Computed values

compound	space group	method	bulk modulus [GPa]
VFeB6	No. 31	r2SCAN	278